Simulation summary

Calculations on a (10-10) slab of yttrium manganese aluminum germanide (Y3MnAl3Ge2) [P-62m] (thickness t = 6.0 Å) with MS0 (remark: not the ground state) yield a WF of 3.11 eV.
With DFT (PBEsol), we obtain for a neutral Cu_{i} center in cesium potassium magnesium antimonide (CsKMg2Sb2) [P4mm] (24-atom supercell) (remark: doubtful) a total spin magnetic moment of the cell of 0.406 Bohr magnetons and a maximum site-projected spin moment of 0.041 Bohr magnetons.
With DFT (PBEsol), we obtain for a neutral Cu_{Mg} center (12-fold site) in intermetallic Mg2ScCu [P4mm] (32-atom host supercell, chemical potentials taken from the elemental phases) an energy of formation of 0.35 eV.
Calculations on a (001) slab of lutetium telluride (Lu2Te3) [Fddd] (thickness t = 18.9 Å) with SOGGA (remark: doubtful: it includes the strain energy of another functional's geometry) yield a surface energy per unit area of 0.43 J m-2.
With HISS, we obtain for a (100) film of intermetallic TiPt5 (slab thickness of about 10 Å) a calculated E_gap of 0.00 eV.
Calculations on a neutral P vacancy (4-fold site) in BaYMn4P4 [P4/mmm] (40-atom cell, from the pure elements) with DFT (PBEsol) yield an energy of formation of 4.09 eV.
Calculations on indium gallium telluride (In3GaTe4) [R-3m] with DFT-LDA yield a calculated E_gap of 0.00 eV.
With DFT (r2SCAN), we obtain for a (100) film of cesium cadmium arsenide (CsCdAs) (about 9 Å thick, orientation given in the ordered crystal's axes, with bismuth in place of the outermost arsenic) an electron affinity of 2.40 eV.
With DFT (r2SCAN), we obtain for the (110) surface of FeB-type TiSi [Pnma] (7.9 Å film) a surface energy per unit area of 1.91 J m-2.
Calculations on a neutral V_{O} center (site 3 of 5) in ScAgH4Cr2O10 [P-1] (36-atom host supercell, chemical potentials taken from the elemental phases) with DFT (PBEsol) yield an energy of formation of 2.34 eV.
With DFT (r2SCAN), we obtain for Sr2Mg2GaSn [P21/m] a mean atomic volume of 29.1 Å³ per atom.
With DFT (r2SCAN), we obtain for Cd2SiGeP2As2 [P1] a mixing energy relative to CdSiPAs and CdGePAs in the Cc structure of -0.237 meV/atom.
Calculations on a Ge_{Al} center in intermetallic MnAl [Pm-3m] (1 out of 16) with r2SCAN+rVV10 yield a D(E) averaged from about 0.4 eV below to about 0.4 eV above E_F of 0.531 states/eV per atom, a spin polarization near the Fermi level of -39.85 %, a total spin magnetic moment of the cell of 51.39 Bohr magnetons and a maximum site-projected spin moment of 3.332 Bohr magnetons.
With MACE-MPA-0 (machine-learned potential), we obtain for a Mn_{V} center (site 3 of 3) in vanadium sulfide (V5S8) [C2/m] (1 out of 10) a ΔE_sub of 0.98 eV.
Calculations on a (001) slab of intermetallic NbW6Mo5 [Immm] (thickness t = 13.4 Å) with hybrid DFT (HSE06) (remark: doubtful) yield a D(E) averaged from about 0.2 eV below to about 0.2 eV above E_F of 0.485 states/eV per atom.
With DFT (PBEsol), we obtain for a neutral Al_{i} center in intermetallic LaPt3Al2 [P6/mmm] (36-atom host supercell, chemical potentials taken from the elemental phases) (remark: doubtful) an energy of formation of 1.15 eV.